compound, case, functional, remark, core-level Ru 3d5/2 binding-energy shift (relative to the substrate's own line) [eV], initial-state part of the Ru 3d5/2 shift (relative to the substrate's own line) [eV], final-state (screening) part of the Ru 3d5/2 shift (relative to the substrate's own line) [eV]
clean (110) surface of RuAl, "surface Ru atom (bonded to 6 Al and 4 Ru, and to O and N of the adsorbate; 0.1 Å above the adsorbate-free surface's top heavy atom) beside intact adsorbed Co(CO)3(NO), at a coverage of 1.00/nm²", r2SCAN ΔSCF on r2SCAN+rVV10 geometries, "its lab check passed, but had no case like this; at best metastable, as a reacted form is lower", 0.46, 0.57, -0.11